First-principles data

Task: estimate the PBE result for Mg6SiSnGe [Imm2, orthorhombic] (remark: doubtful: it includes the strain energy of another functional's geometry).
Answer: energy of mixing from Mg6SiGe2 and Mg6SiSn2 in the Immm structure 6.160 meV/atom